First-principles data

HSE06 predicts that Li2NaI3Br6 (space group C2/m, monoclinic) has a CBM effective mass of 0.37 m0.